## tetragonal Nb$_{3}$Ba$_{4}$O$_{10}$ (I4/mmm, No. 139)
r²SCAN results
plasma energy: 3.42 eV
rms Fermi velocity ⟨v_F²⟩^(1/2): 5.05 ×10⁵ m/s
ρ$_{0λ}$ product: 22.6 ×10⁻¹⁶ Ω m²
minimum plasma frequency: 1.50 eV
largest principal value of ω$_{p}$: 4.05 eV
ρλ product along the best axis: 17.1 ×10⁻¹⁶ Ω m²

## TaNb3In2C2 (P3m1)
r²SCAN results
plasma energy: 4.25 eV
rms Fermi velocity ⟨v_F²⟩^(1/2): 5.14 ×10⁵ m/s
ρ$_{0λ}$ product: 15.1 ×10⁻¹⁶ Ω m²
minimum plasma frequency: 3.07 eV
largest principal value of ω$_{p}$: 4.73 eV
ρλ product along the best axis: 12.7 ×10⁻¹⁶ Ω m²

## hexagonal Pt$_{5}$Sc$_{4}$ (P6$_{3}$/mcm, No. 193)
r²SCAN results
plasma energy: 3.30 eV
rms Fermi velocity ⟨v_F²⟩^(1/2): 3.99 ×10⁵ m/s
ρ$_{0λ}$ product: 19.4 ×10⁻¹⁶ Ω m²
minimum plasma frequency: 3.19 eV
largest principal value of ω$_{p}$: 3.50 eV
ρλ product along the best axis: 18.5 ×10⁻¹⁶ Ω m²

## rhombohedral ZrInSeS (R3m, No. 160)
r²SCAN results
plasma energy: 3.49 eV
rms Fermi velocity ⟨v_F²⟩^(1/2): 4.63 ×10⁵ m/s
ρ$_{0λ}$ product: 20.6 ×10⁻¹⁶ Ω m²
minimum plasma frequency: 1.81 eV
largest principal value of ω$_{p}$: 4.07 eV
ρλ product along the best axis: 15.2 ×10⁻¹⁶ Ω m²